Calculated properties

Compound  Symmetry  Functional  Result
Ca4GeSi  R-3m  DFT (r2SCAN)  mean Bader charge (Ca) 1.34 e; mean Bader charge (Ge) -2.67 e; mean Bader charge (Si) -2.69 e
Cu2LaCa2Ge2  R-3m, #166  r2SCAN+rVV10  bulk modulus 39 GPa
RhCo2Ti5Zr2  P4/mbm, #127  DFT (r2SCAN)  states at the Fermi level per eV per atom of its element (Zr 4d) 1.07; states at the Fermi level per eV per atom of its element (Ti 3d) 0.88; states at the Fermi level per eV per atom of its element (Co 3d) 0.37; states at the Fermi level per eV per atom of its element (Rh 4d) 0.26
TlK2AsCl6  R3, #146  hybrid DFT (HSE06)  computed least direct gap 2.86 eV; computed band gap with spin-orbit coupling 2.48 eV; computed least direct gap with spin-orbit coupling 2.48 eV